Calculated properties

Compound & Symmetry & Case & measured & Method & Result \\
\hline
tetragonal Mo5Si3 & I4/mcm & - & - & r2SCAN & ratio of the second-greatest to the greatest of the three principal plasma energies 1; share of sunlight that a flat surface absorbs 38 %; transmittance of daylight through a film 200 nm thick 0.00 %; plasmonic quality −ε1/ε2 at 555 nm 0.00; reflectance at 555 nm 52 %; contrast of the reflectance between polarisations at 555 nm 2 points \\
CrB-type YSi & - & - & - & G0W0 from r2SCAN & lifetime of electrons at 2 eV by G0W0 6.4 fs; inelastic mean free path of electrons at 2 eV by G0W0 4.1 nm; inelastic mean free path of electrons at 5 eV by G0W0 0.9 nm; lifetime of holes at 2 eV by G0W0 7.7 fs; inelastic mean free path of holes at 2 eV by G0W0 1.9 nm \\
Ca2V2O7 & P-1 & - & - & r2SCAN+rVV10 & bulk modulus 75 GPa \\
Rb2SnO2 & P212121 & - & - & HSE06+D3 & highest vibration at Γ, without the longitudinal shift, in HSE06 640 cm⁻¹; share of the strongest infrared line in the strength of all, in HSE06 27 %; strength of the strongest infrared line in HSE06 595 km/mol per formula unit; strength per volume of all the infrared lines in HSE06 19.12 km/mol per Å³ \\
Er3Pd8Sb4 & Fm-3m & (1 1 1) facet & - & r2SCAN & surface energy 1.2 J/m2 \\
chalcopyrite Ga2AsP & I-42d & (110) surface & - & r2SCAN+rVV10 & ionization potential 5.4 eV \\
ordered ZnSe0.2S0.8 & I-4m2 & - & - & r2SCAN & lattice thermal conductivity in its best direction at 300 K by the Boltzmann equation in r2SCAN 19.74 W/(m K); rise in the lattice thermal conductivity in r2SCAN at 300 K with one isotope of each element 5.0 % \\
LaCuTeS & P21/c & - & - & an optimally tuned hybrid with spin-orbit coupling & theoretical band gap 1.0 eV \\
CoSbS & P213 & - & - & r2SCAN's bands fitted to HSE06's (with spin-orbit coupling) & band gap of the bands used, in HSE06 with spin-orbit coupling 1.32 eV \\
CaFeO3 & Pnma & - & - & r2SCAN & gain of a non-collinear order over the lowest collinear one 0.0 meV per magnetic atom; gain of a non-collinear order with the crystal held 0.0 meV per magnetic atom; gain of a non-coplanar order over the lowest flat or collinear one 0.0 meV per magnetic atom; gain of the lowest order found, collinear or not, over the try's own 0.0 meV per magnetic atom; net moment per magnetic atom with spins free to turn 3.89 μB; magnetisation with spins free to turn 0.86 T \\
chalcopyrite CdGeP2 & I-42d & - & thermal conductivity 11 W/(m K) (chalcopyrite, 300 K) & Boltzmann equation in the hybrid HSE06 & share of the lattice thermal conductivity that is tunnelling between modes at 300 K by the Boltzmann equation in HSE06 0.81 %; ratio of the best direction's lattice thermal conductivity to the worst's at 300 K by the Boltzmann equation in HSE06 1.00; lattice thermal conductivity in its worst direction at 300 K by the Boltzmann equation in HSE06 15.59 W/(m K); mean width of the phonons, as a share of their frequency, at 300 K by the Boltzmann equation in HSE06 0.65 %; mean lattice thermal conductivity at 300 K by the Boltzmann equation in HSE06 15.59 W/(m K); mean lattice thermal conductivity in HSE06 at 300 K in grains of 20 nm 2.3 W/(m K) \\
Ti6TaRh5 & Immm & - & - & r2SCAN & shear modulus 65 GPa; Young's modulus 175 GPa \\